formula & symmetry & functional & remark & result \\
\hline
Al3AsSb2 & Imm2 & r2SCAN meta-GGA & - & average volume per atom 27.2 Å3/atom \\
Ag2ScBSe4 & I-4 & MACE-MPA-0 (machine-learned potential) & without LO-TO splitting & maximum zone-center phonon frequency (no LO-TO splitting) 481 cm-1 \\